{"formula": "Pca2_1 HfO2 (010) slab in vacuum (3 cation layers)", "case": "polar axis c, bare", "xc": "r2SCAN+rVV10", "remark": "not checked against measurements; it may have no barrier to the lower form; only metastable", "mid-film polar off-centering as a proportion of bulk, measured along the bulk off-centering direction [%]": 81, "magnitude of the in-plane relative cation–anion displacement in the middle of the slab [Å]": 0.236, "absolute out-of-plane polar displacement of the cations with respect to the anions at mid-film [Å]": 0.002}
{"formula": "Pca2_1 Hf0.5Zr0.5O2 (110) slab in vacuum (8 cation layers)", "case": "polar axis c, Hf and Zr in alternate planes, with 3 × (O replaced by NH) on each face per 37 Å² cell", "xc": "r2SCAN+rVV10", "remark": "not checked against measurements", "mid-film polar off-centering as a proportion of bulk, measured along the bulk off-centering direction [%]": 87, "magnitude of the in-plane relative cation–anion displacement in the middle of the slab [Å]": 0.251, "absolute out-of-plane polar displacement of the cations with respect to the anions at mid-film [Å]": 0.000}
{"formula": "Pca2_1 ZrO2 (111) slab in vacuum (4 cation layers)", "case": "polar axis c, with 1 × (OH⁻ added on the positive face and H⁺ added on the negative face) per 46 Å² cell", "xc": "r2SCAN+rVV10", "remark": "not checked against measurements", "mid-film polar off-centering as a proportion of bulk, measured along the bulk off-centering direction [%]": 107, "magnitude of the in-plane relative cation–anion displacement in the middle of the slab [Å]": 0.244, "out-of-plane cation displacement relative to the anions at the slab centre (towards the positive face) [Å]": 0.190}